{"formula": "Sr/F co-substituted anatase TiO2 with 1 Sr on the Ti sublattice and 2 F on the O sublattice per 8 f.u.", "case": "lowest in energy of the arrangements tried, relaxed to σ_ij = 0, P-42m space group, ideal anatase frame with a ≤ b, one domain, fixed-strain response at 0 K", "xc": "DFT-PBEsol", "remark": "the same calculation in r2SCAN+rVV10 missed its lab check", "mean static relative permittivity": 40.0, "zero-frequency relative permittivity along a": 48.6, "static relative permittivity along the b axis": 48.6, "static dielectric tensor component ε_cc": 22.9}
{"formula": "polar orthorhombic (Pca21) ZrO2", "case": "(111) film at -2% biaxial strain", "xc": "r²SCAN+rVV10", "remark": "not checked against measurements", "average clamped static dielectric constant": 23.8, "κ along the surface normal of the film (static, fixed strain)": 25.0, "one third of the trace of the optical dielectric tensor": 5.07, "ε_a at fixed strain (static, long axis)": 20.4, "static dielectric tensor component ε_22 at constant strain": 25.0, "clamped static relative permittivity along the polar axis c": 26.1}
{"formula": "strontium-doped TiO2 anatase (1 Sr in place of titanium and 1 vacant oxygen site in 8 formula units)", "case": "space group P1, lowest-energy configuration sampled, fully relaxed at zero pressure, a ≤ b in the parent anatase frame, single domain, strain held fixed, 0 K", "xc": "DFT (LDA)", "remark": "the same calculation in r2SCAN+rVV10 missed its lab check; the anatase cell is probably only metastable; the anatase cell is partly reconstructed", "mean static relative permittivity": 22.9, "zero-frequency relative permittivity along a": 29.6, "static relative permittivity along the b axis": 18.3, "static dielectric tensor component ε_cc": 20.8}
{"formula": "N-doped Pca2₁ HfO2 with N substituting on 3.12% of the anion sublattice and compensating O vacancies on 1.56% of O sites", "case": "Hf32O61N2 cell, film with (111) orientation at 0% equibiaxial strain", "xc": "r²SCAN+rVV10", "remark": "not checked against measurements", "average clamped static dielectric constant": 20.9, "κ along the surface normal of the film (static, fixed strain)": 20.8, "one third of the trace of the optical dielectric tensor": 4.80, "ε_a at fixed strain (static, long axis)": 18.9, "static dielectric tensor component ε_22 at constant strain": 22.0, "clamped static relative permittivity along the polar axis c": 21.7}